Simulation summary

## Cu2Ni3Se8 [R-3m]
r2SCAN+rVV10 results
net spin moment: 0.00 μ_B/atom

## C40 TiSi2 [P6222], (11-20) surface
PBEsol results
surface energy σ: 2.04 J/m^2

## Ti4Fe [I4/m]
r2SCAN results
net spin moment: 0.14 μ_B/atom

## Mg2Cd2Te3Se [C2]
DD-r2SCANH with spin-orbit coupling results
calculated energy band gap: 2.59 eV

## Sb3Se2 (10-14) surface [R-3m]
r2SCAN+rVV10 results
surface energy σ: 0.28 J/m^2

## ScGe [Cmcm]
r2SCAN results
elastic shear modulus: 64 GPa
E-modulus: 158 GPa

## Sr2Cu2ZrS5 [C2/m]
HSE06 with spin-orbit coupling results
calculated energy band gap: 0.91 eV

## LiZr2N3 [Cmcm]
r2SCAN results
bulk modulus B: 124 GPa

## Ca8Ge7AsO24 [P-1]
r2SCANh results
formation energy: -2.40 eV/atom

## Hf3MoC4 [R-3m], Br at an interstitial site (Br_i)
r2SCAN results
change in total magnetic moment of the cell on adding one Br atom: 0.00 Bohr magnetons

## aluminum nitride, neutral N vacancy (VN)
r2SCANh results
ΔM_tot per vacancy: 1 Bohr magnetons

## Zr3Te2 [I4/mmm]
RPA on RPBE's orbitals, for rev-vdW-DF2's lowest face results
surface energy in the random phase approximation: 0.20 J/m^2

## HfNbC2 [R-3m]
PBEsol results
cell volume per atom: 11.6 Å3/atom

## TbBiO2Cl2 [P4mm]
r2SCAN+rVV10 results
cell volume per atom: 17.5 Å3/atom

## Zr4PdCd (1 1 0) surface [P4/mmm]
PBEsol results
surface energy σ: 1.79 J/m^2

## η-W3Fe3N
r2SCAN results
largest local moment: 2.69 Bohr magnetons
saturation magnetization: 1.09 T
absolute spin polarisation at the Fermi level: 1 %
energy by which FM order is favored over the best competing order: 75 meV per magnetic atom
experiment: saturation moment per atom 0.326 μB (eta-6 carbide type, polycrystal, 5 K, SQUID magnetometry)